Calculated properties

| crystal | symmetry | case | theory | remark | result |
|---|---|---|---|---|---|
| Hf2ZrS6 | - | neutral Hf vacancy in a sheet, 36-atom cell, from the pure elements | PET-OMat-S (machine-learned potential) | doubtful: the cell's symmetry or starting geometry may have kept it from a lower structure | formation energy 9.14 eV |
| hexagonal TaNb3N4 (11-20) | P-6m2 | 7.4 Å film | DFT-PBE | - | surface energy γ 2.52 J/m² |
| rhombohedral Cd2SeTe | R3m | Sb-on-Te substitution (Sb_Te), under -1.2% of biaxial strain in the (0001) plane ({111} on the underlying cubic axes), 1 in 7 | PET-OMat-S (machine-learned potential) | - | substitutional energy 1.49 eV |
| hexagonal Tl3Br2I | P-6m2 | neutral Tl vacancy (V_Tl) (next to 3 Br and 3 I), 24-atom cell | RPBE | - | calculated width of the largest electronic gap close to EF 2.536 eV; calculated HOMO-LUMO energy gap ΔEHL 0.000 eV |